Crystal  Space group  Case  Functional  Remark  Result
aqueous cleavage of the Si-O bond of Si(OSi(OH)3)(OH)2-OSi(OH)3 (a cluster model of SiO2) by water (helped by H3PO4)  -  3 added explicit waters, c(etchant) = 1 mol/L, along the associative path  ωB97M-V/C-PCM//B3LYP-D4  this method missed its lab check; in ωB97M-V/SMD it lies below a neighboring minimum, so is no barrier from that side  ΔG of TS1 for Si-O bond formation at 25 °C with respect to the separate reactants 52.3 kJ mol⁻¹
zinc selenide (ZnSe)  -  Al-for-Zn substitution adjacent to interstitial H, charge 0, atom: Al with 1 H at 1.62 Å and 4 Se at 2.44 to 2.79 Å, part of the defect  HSE06 ΔSCF on r2SCAN geometries  such values missed their lab check, which had only other elements  Al 2p core-level binding energy shift relative to substitutional Al on the Zn site in charge state +1 -1.07 eV
amorphous In-Ga-Zn-O (In:Ga:Zn = 1:3:6)  -  O atom (bonded to 1 In, 1 Ga and 1 Zn at 1.82 to 2.03 Å), defect-free, melt-quenched sample 7  r2SCAN  such values missed their lab check; a learned potential made the glass  C_Q (e²qQ/h) of ¹⁷O 4.65 MHz; asymmetry parameter of the nuclear quadrupole interaction 0.23
reaction chd* → cyclo[CH2CHCHCHCHCH]* + H* on Ru(0001) precovered with 1.3 PhEt per nm²  -  1.59 nm² cell, PhEt: ethylbenzene, chd: 1,3-cyclohexadiene  RPBE//rev-vdW-DF2  the clean surface's cell may differ in width; the top lies below the separated reactants or products  ΔΔE_TS (covered − clean, each vs. gas phase) 0.51 eV
a single C adatom on monolayer 1T-ZrS2  -  -  r2SCAN+rVV10 in VASP  this method missed its lab check on barriers; the adatom is metastable, as it's lower once it enters or rearranges the surface; it may sink or react before it hops; a lower route may have been missed  lowest hopping diffusion barrier 1.381 eV
amorphous Ga-Zn oxide (Ga:Zn = 2:1)  -  O atom (bonded to 3 Ga at 1.82 to 1.91 Å), defect-free, quenched sample 7  r2SCAN  such values missed their lab check; a learned potential made the glass  C_Q (e²qQ/h) of ¹⁷O 6.06 MHz; asymmetry parameter of the nuclear quadrupole interaction 0.38
V_O + 2H defect close to the interface of HfO₂/SiO₂ on Si₀.₇₅Ge₀.₂₅(001) strained to match Si  -  in amorphous SiO₂, 1.3 Å from interface 1, where SiO₂ meets the top (001) surface of Si₀.₇₅Ge₀.₂₅  r2SCAN  one site in one model; the passivant doesn't stay bonded at the defect; its depth differs with its charge; not checked against measurements  binding energy of 2 H relative to free atoms (positive = bound), in charge state +1 before and after 3.98 eV
sphalerite-type ZnO with Li and Al occupying 16.7% and 16.7% of the cation sublattice, respectively  -  fully relaxed, single Zn₃₂Li₈Al₈O₄₈ SQS  HSE06 on r2SCAN+rVV10 geometries  not checked against measurements  energy relative to the wurtzite phase -0.8 meV per formula unit
isolated Ag adatom on the bare NiAl(110) surface  -  -  r2SCAN+rVV10  -  d_min(adatom–Ni) at the lowest-energy adsorption site 2.54 Å; elevation above the unadsorbed surface's outermost atom at the energetically lowest site 1.85 Å; Bader charge at the most stable site -0.20 e; adatom local spin magnetic moment, magnitude, by Hirshfeld analysis at the energetically most favorable site 0.00 μB
SiO₂ on strained Si₀.₅Ge₀.₅(001), lattice-matched in-plane to Si  -  Si dangling bond (backed by two Si and one Ge, a centre of the Pb family) with added H near the interface, 0.9 Å deep in Si₀.₅Ge₀.₅, measured from interface 1  HSE06  one site in one model  net spin moment of the cell at charge 0 0.00 μB
niobium trialuminide (NbAl₃)  I4/mmm  S bound to the Al vacancy, lowest-energy Al site, S coordinated by 4 Nb and 8 Al  r2SCAN  not checked against measurements  binding energy E_b between the vacancy and the S interstitial (zero-point vibrations omitted, positive if binding is favourable) 4.45 eV; interstitial S–vacancy binding energy including zero-point energy (positive = attractive) 4.49 eV
InSb (F-43m) with Ge on 1.56% of the Sb sites (2.3×10²⁰ cm⁻³)  -  periodic array of neutral dopants, at the undoped r2SCAN+rVV10 lattice, no spin-orbit coupling  LAK on r2SCAN geometries  not checked against measurements  calculated band gap E_g of the undoped host 0.350 eV
aluminum antimonide (AlSb)  F4̄3m  Sb primary knock-on atom (PKA), PKA bonded to 4 Al, 144-atom supercell, T = 0 K, recoil about 3° off [1̄1̄1̄] and 3° from the direction to a bonded neighbor, impact parameter 0.1 Å with the Al atom 2.7 Å ahead, single trajectory at a PKA energy of 10.9 eV  r2SCAN  not checked against measurements  total formation energy of the relaxed residual defects 4.63 eV
the reaction Mo(NH2)(PF3)2* → Mo(NH2)(PF3)* + PF3* on Mo/N-terminated β-Mo2N(001)  -  -  RPBE//rev-vdW-DF2  an earlier saddle may be higher; only an estimate, as no saddle converged; the top lies below the separated reactants or products  intrinsic activation energy of the surface step, from the adsorbed reactant -0.02 eV
loss of CH₃ from adsorbed Al(CH₃)₃, giving Al(CH₃)₂* and CH₃*, on Al-terminated RuAl(100) already carrying 1.9 PF₃ per nm²  -  lateral cell area: 1.07 nm²  harmonic transition-state theory on optB88-vdW//rev-vdW-DF2  the same calculation in rev-vdW-DF2 missed its lab check on clean surfaces' barriers  log10 k_b (s⁻¹ per site, unit coverages) at 300 °C 8.8; log10 of the probability of reaction per impinging gas molecule at 300 °C, provided the layer does not block it 0.0
vapor-phase conversion of NiCl₂ and N₂O to NiOCl₂ and N₂ via oxygen transfer  -  -  ωB97M-V//ωB97X-D3(BJ)  this method missed its lab check on activation energies; a far lower saddle may exist  activation enthalpy at 298 K (from separated reactants, quintet path) 261.8 kJ/mol
baddeleyite-type hafnium oxide  -  S-for-O substitution adjacent to a Sn-for-Hf substitution, charge +4, at a 3-fold site of O, C1 symmetry, atom: the defect's S, with 2 O, 1 Sn and 2 Hf as neighbours  r2SCAN  -  largest eigenvalue of the on-site force-constant matrix (all other atoms held fixed) 43.8 eV/Å²; on-site force constant along the intermediate principal axis (all other atoms fixed) 31.9 eV/Å²; minimum principal value of the onsite force-constant tensor Φ_ii (all other atoms clamped) 23.2 eV/Å²
adsorbate-free W(110)  -  band of the C-H stretch of CH3 bonded to Si and W (the lower in wavenumber of 2 such; 2 modes per cell) at the reacting site after the step SiMe3(NMe2) → SiMe3* + NMe2*, A_cell = 1.1 nm²  PBEsol  not checked against measurements; the product may have lower forms  absolute IR intensity A per cell (E-field perpendicular to the surface) 1.3 km/mol
Ge-doped rocksalt Zn₀.₆₇Mg₀.₃₃O with Ge on 4.17% of cation sites and charge-compensating cation vacancies on 4.17%  -  fully relaxed, single Zn₂₈Mg₁₆Ge₂O₄₈ SQS  PBEsol  not checked against measurements  lattice constant a 4.243 Å
glassy Y₂O₃  -  one triplet O2 molecule  PBE0-D3(BJ) on r2SCAN+rVV10 geometries  not checked against measurements; a learned potential made the glass; the search can miss sites where the gas takes an electron or reacts; for the intact gas, which may also react with the glass; may be too low, as a cell with no path isn't counted; in some cells the gas reacts beyond the saddle, or the gas is partly an ion, which semilocal DFT favours, or some of the gas's spin passes to the glass, or a lower path may be missing, or counted from a lower form of the glass, or the top is approximate, as no saddle converged, or one of the path's saddles is unconfirmed, so the barrier may be too low, or the barrier is only a lower bound for its path  diffusion energy barrier ΔE_diff (top of the easiest pathway through the glass, with the lowest-energy site as zero), median value for 3 cells 2.20 eV
monoclinic zirconia  -  Ta-for-Zr substitution adjacent to an O monovacancy, charge 0, spin 1/2, on the O site with 4 Zr at a mean 2.21 Å, about C1 symmetry, nucleus: Zr with 7 O at 2.04 to 2.27 Å, 3.58 Å from the atom with the most spin  HSE06  not checked against measurements  e²qQ/h (⁹¹Zr) -22.2 MHz; nuclear quadrupole coupling asymmetry η 0.62
interstitial H near the interface of HfO2 on GaN(0001)  -  5.1 Å into the GaN from interface 2, the N face, (000-1), of GaN against HfO2, bonded to 1 N at charge +1, bonded to 3 Ga at charge -1, Fermi level at the VBM of GaN, against H2 molecules  HSE06  one site in one model; not checked against measurements  defect formation energy E_f for q = +1 -1.28 eV; defect formation energy E_f for q = 0 2.99 eV; defect formation energy E_f for q = -1 4.81 eV
MgZnO₂, Pmc2₁ phase, with 12.5% of Mg replaced by Nb (2.6 × 10^21 cm^-3)  -  ordered-alloy model without spin-orbit coupling, periodic arrangement of neutral dopant atoms, undoped bulk r2SCAN cell dimensions  HSE06 on r2SCAN geometries  not checked against measurements  calculated ⟨E⟩ − E_v of the majority-spin impurity band in the bandgap 3.52 eV; calculated energy of the in-gap impurity band bottom in the majority-spin channel with respect to the valence band edge 3.50 eV; calculated in-gap IB maximum, E_max − E_v (majority spin) 3.54 eV; electron occupancy of the in-gap impurity band in the majority-spin channel 100 %; percentage niobium character of the dopant-induced in-gap band in the majority spin channel 80 %; in-gap IB weight on the NN atoms of Nb (majority spin, ↑) 14 %
sphalerite-type AlN with In and Lu occupying 8.33% and 8.33% of the cation sublattice, respectively  -  fully relaxed, single Al₄₀In₄Lu₄N₄₈ SQS  LDA  not checked against measurements  lattice constant a 4.447 Å
zinc-blende ZnS  F4̄3m  Cr-for-Zn substitution, total magnetization (μB): 4 for q = 0, 5 for q = -1  HISS  such values missed their lab check  lattice relaxation energy in charge state 0, starting from the relaxed structure of charge state -1 0.29 eV; Huang–Rhys factor S for relaxation in charge state 0 from the geometry of charge state -1 12; 1D effective phonon energy ħΩ, charge 0, 0/-1 CCD 21 meV; lattice relaxation energy in charge state -1, starting from the relaxed structure of charge state 0 0.30 eV; Huang–Rhys factor S for relaxation in charge state -1 from the geometry of charge state 0 12; 1D effective phonon energy ħΩ, charge -1, 0/-1 CCD 21 meV
aqueous [Fe(C6H5N3)2(H2O)4]³⁺  -  octahedral, sextet, ligand bound by 2 ring N, protonated at ring N ×2; ligand, in any protonation state: benzotriazole  B3LYP-D4/C-PCM with no outer waters  -  shortest bond length from Fe to the ligand's ring N 2.069 Å; longest bond length from Fe to the ligand's ring N 2.079 Å; shortest Fe–O_w bond distance 2.058 Å; longest Fe–O(H2O) bond 2.070 Å
Si–H bond cleavage in SiH(OH)₂-H by H2O in aqueous solution  -  microsolvated by 3 additional waters, in pure water, associative channel  B3LYP-D4/C-PCM  this method missed its lab check  Gibbs free energy increase at 25 °C between the two points that define the ωB97M-V barrier 106.7 kJ mol⁻¹
clean GaN(101̄0) surface  -  etch step PF3(g) → F (on 1 Ga) + PF2 (on 1 Ga and 1 N), with the surface's Ga-N formed, and Ga-N parted (PF3 breaking its P-F bond), 0.99 nm² slab model  r2SCAN+rVV10  the path starts from an adduct; the saddle covers only a later part of the step  change in zero-point energy from the adsorbed reactant to the transition state -0.01 eV
amorphous Ga-Zn oxide (Ga:Zn = 1:5)  -  Zn atom (neighbours O at 1.92, 1.96 and 1.99 Å; H at 1.61 Å; nearest metal Zn at 2.84 Å; 1.61 Å from the defect) at an O vacancy holding two H (charge 0; as two H on metals; the missing O was bonded to 4 Zn; nearest metals Zn at 1.6 Å, Zn at 2.1 Å, Zn at 2.1 Å, Zn at 2.7 Å and Zn at 3.5 Å)  LAK ΔSCF on r2SCAN geometries  not checked against measurements; a learned potential made the glass; includes a lasting rearrangement of the glass  Zn 2p core-level shift (CLS) from the mean Zn binding energy in the pristine film -0.01 eV
indium phosphide (InP)  -  Au-for-In substitution, charge +1, spin 3/2, about Td symmetry, nucleus: In with 4 P at 2.56 Å, 7.22 Å from the atom with the most spin, mean of 12 alike  PBEsol on HSE06 geometries  the ground state is unsure; a mean over unlike nuclei or directions; not a gapped ground state in this method  spin density integrated over the atom's Voronoi cell 0.000 electrons
the gas-phase protolysis BBr3 + CH3CH2OH → BBr2OCH2CH3 + HBr  -  -  ωB97M-V//ωB97X-D3(BJ)  -  enthalpy change of the reaction at 298 K -85.7 kJ mol⁻¹; reaction Gibbs energy Δ_rG at 100 °C and 1 bar -80.8 kJ mol⁻¹; reaction Gibbs energy Δ_rG at 200 °C and 1 bar -79.0 kJ mol⁻¹; reaction Gibbs energy Δ_rG at 300 °C and 1 bar -77.2 kJ mol⁻¹; reaction Gibbs energy Δ_rG at 400 °C and 1 bar -75.5 kJ mol⁻¹
amorphous In-Ga-Zn oxide (In:Ga:Zn = 2:3:1)  -  O atom (bonded to 1 In and 2 Ga; 3.28 Å from the defect) at an O vacancy holding two H (charge +2; as one H on metal and a hydroxyl; the missing O was bonded to 1 In and 2 Ga; nearest metals Ga at 1.9 Å, In at 1.9 Å, Ga at 3.1 Å, Ga at 3.2 Å and Ga at 3.6 Å)  r2SCAN  such values missed their lab check; a learned potential made the glass; includes a lasting rearrangement of the glass; the sign means little, as η is near 1  C_Q (e²qQ/h) of ¹⁷O -2.83 MHz; asymmetry parameter of the nuclear quadrupole interaction 0.96